First-principles data

| Crystal | Symmetry | Case | Method | Remark | Result | measured |
|---|---|---|---|---|---|---|
| CdO(100) slab | I4/m | 9.0 Å thick film | r²SCAN | - | surface energy per unit area 0.42 J/m² | CdO (Fm-3m): mean surface energy = 0.5 J/m² (rough surface enthalpy from heat of dissolution of powder, heat of solution calorimetry) |
| Nb5SeO | Cmmm | - | rVV10 | - | near-Fermi-level density of states (DOS, window half-width ≈ 0.4 eV) 0.757 states/eV per atom | - |
| Ga2PdHf6(10-10) slab | P-62m | 6.7 Å thick film | HSE06 | - | WF 4.08 eV | - |
| NiYb | Pnma | - | BEEF-vdW | 4f levels left out | computed band gap Eg 0.00 eV | - |